First-principles data

ordered In₀.₅Al₀.₅Se [I4̄2d, #122] | r2SCAN | harmonic average of the effective mass of holes over crystal directions 0.487 m_e
AlFeGe [I4mm, #107] | PBEsol (remark: without LO-TO splitting) | highest Γ-point phonon frequency 398 cm^-1
krypton [Fm3̄m, #225] | revTPSS | electron band mass 0.53 m_e [experiment: Kr (solid, Fm-3m): electron mass = 0.5 m_e (from Wannier series of methyl iodide impurity, impurity absorption spectra)]
SnCd4SSe4 [R3m] | rev-vdW-DF2 | density of states within about 0.2 eV of the Fermi energy 0.118 states/eV per atom